Simulation summary

C1 Pt1 Si1 Sn1 (No. 156), pressure: 9 GPa by r²SCAN+SOC → density of states within about 0.2 eV of the Fermi energy 0.263 states/eV per atom
Ga1 In1 P1 Sb1 (No. 160), under uniaxial strain of -2.4% in the [0001] direction by WC → density of states within about 0.2 eV of the Fermi energy 0.140 states/eV per atom
CaZn2NSb (Pmmm) by DFT-PBE → density of states within about 0.2 eV of the Fermi energy 0.281 states/eV per atom
half-Heusler MgCuSb, +1.5% (001) biaxial strain, out-of-plane dimension fixed by DFT-PBEsol → density of states within about 0.2 eV of the Fermi energy 0.152 states/eV per atom, ⟨v<sub>F</sub>⟩ 6.586 10⁵ m/s, strain energy 4.394 meV per atom, mean biaxial stress (tension positive) 2.398 GPa